First-principles data

## gas-phase dissociation CH2SiH3⁺ (rearranged) → SiH3 + CH2⁺, parent molecule: silylmethyl radical
ωB97M-V//ωB97X-D3(BJ) results
remark: not checked against measurements
dissociation energy at 0 K: 7.64 eV

## the gas-phase dissociation MoOCl(NH2)⁻ → MoOCl + NH2⁻
ωB97M-V//ωB97X-D3(BJ) results
remark: not checked against measurements
dissociation energy at 0 K: 4.63 eV